Calculated properties

With DFT (LDA), we obtain for TaSTe (space group P-6m2) a volume of 21.2 Å³/atom.
With DFT (LDA), we obtain for the Co-Al-Cu compound Co5Al2Cu (space group P3m1) a volume of 10.9 Å³/atom.